{"compound": "ScV3O9", "space_group": "C2/c", "method": "r2SCAN+U", "ρ_calc [g/cm³]": 2.65, "energy relative to competing phases [meV atom⁻¹]": -2}
{"compound": "telluronevskite (Bi3TeSe2)", "method": "r2SCAN+D4", "ρ_calc [g/cm³]": 7.90, "energy relative to competing phases [meV atom⁻¹]": 3, "N(E_F) [per eV per atom]": 0.05}
{"compound": "cubic AlSb", "space_group": "F-43m", "experiment": "density = 4.26 g/cm³ (cubic, 298 K)", "method": "LDA", "ρ_calc [g/cm³]": 4.34, "energy relative to competing phases [meV atom⁻¹]": -150}
{"compound": "MoAl15C8", "space_group": "P3m1", "method": "r2SCAN", "ρ_calc [g/cm³]": 3.14, "energy relative to competing phases [meV atom⁻¹]": 277, "atomization energy per atom [eV/atom]": 4.98, "N(E_F) [per eV per atom]": 0.16}